Calculated properties

crystal & case & method & remark & result \\
\hline
amorphous SiO₂ surface with a coverage of 4.1 OH/nm² & etch step (*O)3SiF + HCOOH(g) → (*O)2SiF(OCHO) + *OH (HCOOH breaking the Si-O back bond), cleavage of the 1.63 Å bond of the Si initially coordinated by F at 1.59 Å and O at 1.60, 1.61 and 1.63 Å, cell area 1.45 nm² & rev-vdW-DF2//r2SCAN+rVV10 & not checked against measurements; one patch of a glass that a learned potential made; one site of one small amorphous model; the reference surface relaxed to a lower form; the surface is metastable, as it has a lower form & reactant adsorption energy (negative if bound) -0.76 eV; reaction energy ΔE_r (product relative to isolated reactants) -0.82 eV; reaction energy from separated reactants to product at the most favorable site found -1.06 eV \\
Si(001)-2x1:Cl & reaction H2(g) + Cl* → H* + HCl(g) (exchange with a surface group; the two bonds swap partners) at a surface Ge atom next to Si, slab model with a 2.36 nm² lateral cell & rev-vdW-DF2//r2SCAN+rVV10 & not checked against measurements & adsorption energy before reaction (negative if bound) -0.04 eV \\